Simulation summary

gaseous MgH(NiPr2), name: (diisopropylamido)hydridomagnesium
functional: ωB97M-V//ωB97X-D3(BJ)
nitrogen 2p content of the orbital vacated by vertical electron removal: 77 %
hydrogen 1s content of the orbital vacated by vertical electron removal: 10 %
carbon 2p content of the orbital vacated by vertical electron removal: 8 %
rms radius of the hole orbital for vertical ionization: 1.5 Å